Calculated properties

* monoclinic Ba2V5O8(PO4)4 [#8]: HSE06 calculated band gap 1.54 eV
* orthorhombic Ti3PtO [#63]: r²SCAN permittivity at 633 nm (ε1) -2.4, permittivity at 633 nm (ε2) 25
* KMnAs [P4/nmm]: r²SCAN+rVV10 formation energy -0.69 eV/atom
* tetragonal Mg2Ga9Sn [#123]: r²SCAN elastic constant (C11) 67.2 GPa, elastic constant (C12) 49.0 GPa, elastic constant (C13) 53.8 GPa, elastic constant (C33) 65.9 GPa, elastic constant (C44) 1.5 GPa, elastic constant (C66) 15.0 GPa
* orthorhombic Rb5UF9 [#36]: r²SCAN+U nearest neighbours (U–F) 2.25 Å, nearest neighbours (Rb–F) 2.72 Å
* orthorhombic KAlBr4 [#52]: r²SCAN+rVV10 field gradient Vzz (K) 0.41 ×10²¹ V/m², field gradient's asymmetry (K) 0.65, quadrupole coupling size (K) 0.599 MHz, highest NQR line (K) 0.320 MHz, field gradient Vzz (Al) -0.40 ×10²¹ V/m², field gradient's asymmetry (Al) 0.60
* hexagonal BaYZn3GaO7 [#186]: r²SCAN mean Bader charge (Ba) 1.61 e, mean Bader charge (Y) 2.26 e, mean Bader charge (Zn) 1.26 e, mean Bader charge (Ga) 1.89 e, mean Bader charge (O) -1.36 e
* monoclinic La4CoBi [#12]: r²SCAN permittivity at 633 nm (ε1) -0.88, permittivity at 633 nm (ε2) 17
* hexagonal HfZrSnN [#187]: r²SCAN (remark: metallic, and in good metals electrons carry most of the heat) electronic thermal conductivity by Wiedemann Franz at 300 K 36 W/(m K), bulk over shear modulus 1.89, longitudinal sound speed 5.15 km/s, transverse sound speed 2.87 km/s, mean sound speed 3.20 km/s, Debye temperature 370 K, minimum lattice thermal conductivity 0.92 W/(m K)
* tetragonal GdFe2Ge2 [#139]: r²SCAN reflectance (450 nm) 40 %, reflectance (550 nm) 46 %, reflectance (633 nm) 51 %, reflectance (650 nm) 52 %
* orthorhombic ordered Mg2Ga0.5Al0.5 [#38]: r²SCAN volume 19.9 Å³/atom
* Nd2WO6 [P212121]: r²SCAN nearest neighbours (W–O) 1.85 Å, nearest neighbours (Nd–O) 2.33 Å
* triclinic C20H10La2O18 [#2]: r²SCAN+rVV10 energy above hull 135 meV/atom, cohesive energy 5.79 eV/atom, density 2.52 g/cm³
* monoclinic Na2U3S8 [#12]: r²SCAN+rVV10 net spin moment (with spin-orbit coupling) 1.85 μB per formula unit
* VFe2 [I4/mmm]: r²SCAN formation energy -0.13 eV/atom
* rhombohedral UZrN2 [#166]: r²SCAN nearest neighbours (Zr–N) 2.29 Å, nearest neighbours (U–N) 2.46 Å
* orthorhombic Cs2Pt3US6 [#69]: r²SCAN+rVV10 electrons per atom (filled shells, Cs 5p) 6.0, band centre from the valence band top (filled shells, Cs 5p) -8.73 eV, electrons per atom (filled shells, Pt 5d) 8.6, band centre from the valence band top (filled shells, Pt 5d) -3.31 eV, electrons per atom (filled shells, U 6d) 2.5, electrons per atom (filled shells, U 5f) 2.8
* Pt5AuP [P4/mmm]: r²SCAN shear modulus 51.4 GPa, Young's modulus 144 GPa, Poisson ratio 0.40, density 18.3 g/cm³, hydrostatic bulk modulus 230 GPa, universal anisotropy index 2.2
* rhombohedral SrPu(BO3)2 [#148]: r²SCAN+U nearest neighbours (B–O) 1.38 Å, nearest neighbours (Pu–O) 2.25 Å, nearest neighbours (Sr–O) 2.54 Å
* monoclinic Y6Sb3AsS2 [#12]: r²SCAN+rVV10 elastic constant (C44) 67.7 GPa, elastic constant (C55) 67.6 GPa, elastic constant (C66) 48.4 GPa, elastic constant (C15) -19.9 GPa, elastic constant (C25) 19.9 GPa, elastic constant (C35) 0.1 GPa
* tetragonal FePt12Zn3 [#123]: r²SCAN shear modulus 80.4 GPa, Young's modulus 217 GPa, Poisson ratio 0.35, density 18.3 g/cm³, hydrostatic bulk modulus 238 GPa, universal anisotropy index 0.46
* rhombohedral C9H27Si3Sn [#155]: r²SCAN+rVV10 calculated least direct gap with spin-orbit coupling 4.05 eV
* cubic MgNbOsGa [#216]: r²SCAN electrons per atom (filled shells, Nb 4d) 4.5, band centre from the valence band top (filled shells, Nb 4d) -2.43 eV, electrons per atom (filled shells, Os 5d) 7.1, band centre from the valence band top (filled shells, Os 5d) -2.54 eV, electrons per atom (filled shells, Ga 4s) 1.2, band centre from the valence band top (filled shells, Ga 4s) -7.59 eV
* monoclinic Pt2GaSn [#11]: r²SCAN volume 18.2 Å³/atom